{"compound": "Sn3As4", "space_group": "P-43m", "method": "r2SCAN+rVV10", "highest phonon frequency [cm-1]": 238, "highest longitudinal phonon frequency at gamma [cm-1]": 237, "mean phonon frequency [cm-1]": 144, "Debye temperature of the mean phonon frequency [K]": 276, "widest phonon gap [cm-1]": 0, "zero point energy [meV/atom]": 26.8}
{"compound": "C16H12MnN8", "space_group": "C2/c", "method": "r2SCAN+rVV10", "highest phonon frequency [cm-1]": 3194, "highest longitudinal phonon frequency at gamma [cm-1]": 3194, "mean phonon frequency [cm-1]": 1044, "Debye temperature of the mean phonon frequency [K]": 2003, "widest phonon gap [cm-1]": 709, "zero point energy [meV/atom]": 194.2}
{"compound": "MgB2C2", "space_group": "Cmce", "method": "r2SCAN meta-GGA", "highest phonon frequency [cm-1]": 1302, "highest longitudinal phonon frequency at gamma [cm-1]": 1302, "mean phonon frequency [cm-1]": 665, "Debye temperature of the mean phonon frequency [K]": 1276, "widest phonon gap [cm-1]": 0, "zero point energy [meV/atom]": 123.7}
{"compound": "VRhAs", "space_group": "Pnma", "method": "r2SCAN meta-GGA", "remark": "may be too low, without LO-TO splitting", "highest phonon frequency [cm-1]": 301}
{"compound": "Ca2(O2)F5", "space_group": "Cmmm", "method": "r2SCAN meta-GGA", "remark": "has imaginary modes; may be too low, without LO-TO splitting", "highest phonon frequency [cm-1]": 1734}
{"compound": "BaZn2Sb2", "space_group": "Pnma", "method": "r2SCAN+rVV10", "remark": "may be too low, without LO-TO splitting", "highest phonon frequency [cm-1]": 201}
{"compound": "Sr5Ga6O14", "space_group": "P2_1/c", "method": "r2SCAN meta-GGA", "highest phonon frequency [cm-1]": 766, "highest longitudinal phonon frequency at gamma [cm-1]": 766, "mean phonon frequency [cm-1]": 327, "Debye temperature of the mean phonon frequency [K]": 627, "widest phonon gap [cm-1]": 28, "zero point energy [meV/atom]": 60.8}
{"compound": "YBiTe3", "space_group": "R3m", "method": "r2SCAN+rVV10", "highest phonon frequency [cm-1]": 194, "highest longitudinal phonon frequency at gamma [cm-1]": 194, "mean phonon frequency [cm-1]": 98, "Debye temperature of the mean phonon frequency [K]": 188, "widest phonon gap [cm-1]": 0, "zero point energy [meV/atom]": 18.2}
{"compound": "Mg6NiCrO8", "space_group": "P4/mmm", "method": "r2SCAN+U", "remark": "has imaginary modes; may be too low, without LO-TO splitting", "highest phonon frequency [cm-1]": 678}
{"compound": "BaMgPF", "space_group": "P4/nmm", "method": "r2SCAN meta-GGA", "highest phonon frequency [cm-1]": 379, "highest longitudinal phonon frequency at gamma [cm-1]": 379, "mean phonon frequency [cm-1]": 202, "Debye temperature of the mean phonon frequency [K]": 388, "widest phonon gap [cm-1]": 8, "zero point energy [meV/atom]": 37.6}
{"compound": "AuSe2O5", "space_group": "C2/c", "method": "r2SCAN+rVV10", "highest phonon frequency [cm-1]": 822, "highest longitudinal phonon frequency at gamma [cm-1]": 822, "mean phonon frequency [cm-1]": 334, "Debye temperature of the mean phonon frequency [K]": 642, "widest phonon gap [cm-1]": 85, "zero point energy [meV/atom]": 62.2}
{"compound": "Ba3Sb2S7", "space_group": "C2/c", "method": "r2SCAN+rVV10", "highest phonon frequency [cm-1]": 492, "mean phonon frequency [cm-1]": 165, "Debye temperature of the mean phonon frequency [K]": 317, "widest phonon gap [cm-1]": 124, "zero point energy [meV/atom]": 30.7, "isochoric specific heat at 298 K [J/(g K)]": 0.318}
{"compound": "LaBiO3", "space_group": "Pnma", "method": "r2SCAN meta-GGA", "highest phonon frequency [cm-1]": 607, "highest longitudinal phonon frequency at gamma [cm-1]": 607, "mean phonon frequency [cm-1]": 241, "Debye temperature of the mean phonon frequency [K]": 463, "widest phonon gap [cm-1]": 0, "zero point energy [meV/atom]": 44.9}
{"compound": "dibarium trisilicate", "space_group": "P2_1/c", "method": "r2SCAN meta-GGA", "highest phonon frequency [cm-1]": 1163, "mean phonon frequency [cm-1]": 452, "Debye temperature of the mean phonon frequency [K]": 867, "widest phonon gap [cm-1]": 140, "zero point energy [meV/atom]": 84.1, "isochoric specific heat at 298 K [J/(g K)]": 0.452}
{"compound": "Gd5As2O10I", "space_group": "C2/m", "method": "r2SCAN meta-GGA", "highest phonon frequency [cm-1]": 790, "highest longitudinal phonon frequency at gamma [cm-1]": 790, "mean phonon frequency [cm-1]": 288, "Debye temperature of the mean phonon frequency [K]": 553, "widest phonon gap [cm-1]": 54, "zero point energy [meV/atom]": 53.6}
{"compound": "silver(I) sulfide", "space_group": "P2_12_12", "measured": "Ag2S (α, monoclinic, P21/c): Debye temperature = 70 K", "method": "r2SCAN+rVV10", "highest phonon frequency [cm-1]": 305, "highest longitudinal phonon frequency at gamma [cm-1]": 292, "mean phonon frequency [cm-1]": 134, "Debye temperature of the mean phonon frequency [K]": 257, "widest phonon gap [cm-1]": 42, "zero point energy [meV/atom]": 24.9}
{"compound": "Sr2GdO4", "space_group": "Pbam", "method": "r2SCAN meta-GGA", "remark": "may be too low, without LO-TO splitting", "highest phonon frequency [cm-1]": 490}
{"compound": "BaMo2O5(SeO3)2", "space_group": "Cmc2_1", "method": "r2SCAN meta-GGA", "highest phonon frequency [cm-1]": 986, "highest longitudinal phonon frequency at gamma [cm-1]": 986, "mean phonon frequency [cm-1]": 369, "Debye temperature of the mean phonon frequency [K]": 709, "widest phonon gap [cm-1]": 51, "zero point energy [meV/atom]": 68.7}
{"compound": "MgFeSiO4", "space_group": "Pnma", "measured": "Debye temperature = 800 K (α (olivine), 350 to 700 K, calorimetric, mean from high-temperature heat capacity, 350-700 K, DSC)", "method": "r2SCAN+U", "highest phonon frequency [cm-1]": 1050, "highest longitudinal phonon frequency at gamma [cm-1]": 1050, "mean phonon frequency [cm-1]": 440, "Debye temperature of the mean phonon frequency [K]": 845, "widest phonon gap [cm-1]": 196, "zero point energy [meV/atom]": 81.9}
{"compound": "hexagonal barium dichloride", "method": "r2SCAN+rVV10", "highest phonon frequency [cm-1]": 236, "highest longitudinal phonon frequency at gamma [cm-1]": 231, "mean phonon frequency [cm-1]": 126, "Debye temperature of the mean phonon frequency [K]": 241, "widest phonon gap [cm-1]": 0, "zero point energy [meV/atom]": 23.4}
{"compound": "ZnPdGaO4", "space_group": "C2/m", "method": "r2SCAN meta-GGA", "remark": "may be too low, without LO-TO splitting", "highest phonon frequency [cm-1]": 654}
{"compound": "Lu3AlO6", "space_group": "Cmc21", "method": "r2SCAN meta-GGA", "highest phonon frequency [cm-1]": 808, "highest longitudinal phonon frequency at gamma [cm-1]": 808, "mean phonon frequency [cm-1]": 360, "Debye temperature of the mean phonon frequency [K]": 690, "widest phonon gap [cm-1]": 27, "zero point energy [meV/atom]": 66.9}
{"compound": "ordered Ga0.25Al0.75N", "space_group": "Cm", "method": "r2SCAN meta-GGA", "highest phonon frequency [cm-1]": 883, "highest longitudinal phonon frequency at gamma [cm-1]": 883, "mean phonon frequency [cm-1]": 503, "Debye temperature of the mean phonon frequency [K]": 965, "widest phonon gap [cm-1]": 24, "zero point energy [meV/atom]": 93.6}
{"compound": "Cu3Cr8SnS16", "space_group": "R3m", "method": "r2SCAN meta-GGA", "highest phonon frequency [cm-1]": 391, "mean phonon frequency [cm-1]": 240, "Debye temperature of the mean phonon frequency [K]": 461, "widest phonon gap [cm-1]": 7, "zero point energy [meV/atom]": 44.7, "isochoric specific heat at 298 K [J/(g K)]": 0.499}